DFT results

DFT (r2SCAN) run on Al2O3/Ge(001) interface with Sb substituting the Ge of a dangling bond backed by two Ge and one O, distance from interface 1 0.8 Å, within Ge, upper (001) face adjoining Al2O3 (remark: one site in one model; not checked against measurements) finished: passivation reaction energy (negative if exothermic) exchanging atoms with rhombohedral Sb and Ge (Fermi level at mid-gap of Ge) = -0.03 eV